Crystal & System & Theory & Remark & Monolayer thickness (from the uncoated surface's top atom to the molecules', not counting H) [Å] \\
\hline
bare Ru(0001) & ordered monolayer of the thiol C10H5F17S (R-SH → RS* + ½ H2, R = 1H,1H,2H,2H-perfluorodecyl), 2.27 molecules per nm², 1 per cell & rev-vdW-DF2 & this kind of calculation missed its lab check & 10.7 \\
bare Cu(111) & ordered monolayer of the thiol C6HF5S (R-SH → RS* + ½ H2, R = pentafluorophenyl), 3.04 molecules per nm², 1 per cell & rev-vdW-DF2 & this kind of calculation missed its lab check; without the metal adatoms that real thiolates bind & 5.8 \\
bare W(110) & ordered monolayer of the alcohol C4H10O (R-OH → RO* + ½ H2, R = butyl), 4.72 molecules per nm², 1 per cell & rev-vdW-DF2 & this kind of calculation missed its lab check & 5.7 \\
bare Mo(110) & ordered monolayer of the amine C12H27N (R-NH2 → RNH2*, R = dodecyl), 4.77 molecules per nm², 1 per cell & rev-vdW-DF2 & this kind of calculation missed its lab check & 15.5 \\
unfunctionalized Cu$_{2}$O(111) & ordered monolayer of the thiol C12H23F3S (R-SH → RS* + H*, R = 12,12,12-trifluorododecyl, H* on a surface anion), 2.15 molecules/nm², 2 per cell & rev-vdW-DF2 & this kind of calculation missed its lab check; a non-stoichiometric surface may be more stable; includes a rearrangement of the surface & 8.3 \\
adsorbate-free monoclinic WO$_{3}$(001) surface & ordered monolayer of the thiol C18H38S (R-SH → RS* + H*, R = octadecyl, H* on a surface anion), 3.69 molecules/nm², 2 per cell & rev-vdW-DF2 & this kind of calculation missed its lab check; protons moved, so the layer isn't quite the equation's product & 15.6 \\
clean alpha-Al$_{2}$O$_{3}$ (0001) & ordered monolayer of the thiol C6HF5S (R-SH → RS* + H*, R = pentafluorophenyl, H* on a surface anion), 2.56 molecules/nm², 1 per cell & rev-vdW-DF2 & this kind of calculation missed its lab check & 5.5 \\
bare anatase TiO2(101) & ordered monolayer of the carboxylic acid C19H38O2 (R-COOH → RCOO* + H*, R = octadecyl, H* on a surface anion), 5.17 molecules per nm², 2 per cell & rev-vdW-DF2 & this kind of calculation missed its lab check & 23.2 \\
unfunctionalized TiN(100) & ordered monolayer of the phosphonic acid C6H7O3P (R-PO(OH)2 → RPO3* + H2, R = phenyl), 4.48 molecules/nm², 2 per cell & rev-vdW-DF2 & this kind of calculation missed its lab check & 7.1 \\
α-quartz SiO2(0001) with 9.7 geminal silanols per nm² & ordered monolayer of the aminosilane C12H29NSi (O-H* + R-SiMe2(NMe2) → O-SiMe2R* + HNMe2, R = octyl), 3.25 molecules per nm², 2 per cell & rev-vdW-DF2 & this kind of calculation missed its lab check & 8.9 \\
adsorbate-free monoclinic HfO$_{2}$($\bar{1}$11) surface & ordered monolayer of the carboxylic acid C12H24O2 (R-COOH → RCOO* + H*, R = undecyl, H* on a surface anion), 4.58 molecules/nm², 2 per cell & rev-vdW-DF2 & this kind of calculation missed its lab check & 12.8 \\
(111) face of bare gold & ordered monolayer of the thiol C11H25NS (R-SH → RS* + ½ H2, R = 11-aminoundecyl), 3.92 molecules/nm², 2 per cell & rev-vdW-DF2 & this kind of calculation missed its lab check; without the metal adatoms that real thiolates bind; without the herringbone reconstruction & 12.5 \\
adsorbate-free monoclinic ZrO$_{2}$($\bar{1}$11) surface & ordered monolayer of the phosphonic acid C4H11O3P (R-PO(OH)2 → RPO3H* + H*, R = butyl, H* on a surface anion), 4.51 molecules/nm², 2 per cell & rev-vdW-DF2 & this kind of calculation missed its lab check; a proton has passed between the heads, so the equation gives their average form & 7.3 \\
(111) face of Si with one Si–H bond per top-layer atom & ordered monolayer of the alkyne C12H5F17 (Si-H* + R-C≡CH → Si-CH=CHR*, R = 1H,1H,2H,2H-perfluorodecyl), 2.61 molecules/nm², 1 per cell & rev-vdW-DF2 & this kind of calculation missed its lab check & 12.7 \\